Calculations on LiSr2AgO4 in P4/mmm (+1.5% uniaxial strain along [001]) with r2SCAN+rVV10 yield a strain-induced change in total energy of 1.549 meV per atom and an axial stress under uniaxial loading (tensile positive) of 2.407 GPa. With MACE-MPA-0 (machine-learned potential), we obtain for Mo2IrRh in P4/mmm (+0.8% (001) biaxial strain) a strain-induced change in total energy of 3.218 meV per atom and a mean in-plane stress (negative in compression) of 4.333 GPa. Calculations on Sc2ZrPdPt2 in C2/c (+2% (001) biaxial strain) with SevenNet-0 (machine-learned potential) yield a strain-induced change in total energy of 6.678 meV per atom and a mean in-plane stress (negative in compression) of 2.691 GPa. With r2SCAN meta-GGA, we obtain for CuHg2InSe4 in I-4 (+1% (001) biaxial strain) a strain-induced change in total energy of 0.789 meV per atom and a mean in-plane stress (negative in compression) of 0.471 GPa. With PET-OMAD-S (machine-learned potential), we obtain for GeSi2 in Imma (-1% (001) biaxial strain) a strain-induced change in total energy of 1.729 meV per atom and a mean in-plane stress (negative in compression) of -1.349 GPa. Calculations on HgTe in F-43m (+0.5% biaxial strain in the (110) plane) with r2SCAN+D3(BJ)+SOC yield a strain-induced change in total energy of 0.352 meV per atom and a mean in-plane stress (negative in compression) of 0.332 GPa. Calculations on NiAs-type BaO (-2% (10-10) biaxial strain) with DFT (PBEsol) yield a strain-induced change in total energy of 7.069 meV per atom and a mean in-plane stress (negative in compression) of -2.766 GPa. With DFT (PBEsol), we obtain for LiIO3 in P63 (+1.6% biaxial strain in the (0001) plane) a strain-induced change in total energy of 2.024 meV per atom and a mean in-plane stress (negative in compression) of 1.889 GPa. With r2SCAN+D3(BJ), we obtain for α-As2Te3 ([001] axis strained uniaxially by -3%) a strain-induced change in total energy of 3.106 meV per atom and an axial stress under uniaxial loading (tensile positive) of -1.137 GPa. Calculations on AgCuGa2Te3S in Cm (+1.5% (001) biaxial strain) with r2SCAN meta-GGA yield a strain-induced change in total energy of 2.319 meV per atom and a mean in-plane stress (negative in compression) of 0.919 GPa. With DFT (PBEsol), we obtain for Ga3AlP2Sb2 in Cmm2 ([001] axis strained uniaxially by +3%) a strain-induced change in total energy of 4.966 meV per atom and an axial stress under uniaxial loading (tensile positive) of 2.301 GPa. With DFT-LDA, we obtain for In2O3 in R-3 (under +1.5% shear between [11-20] and [1-100]) a strain-induced change in total energy of 0.711 meV per atom and a tangential stress of 1.138 GPa.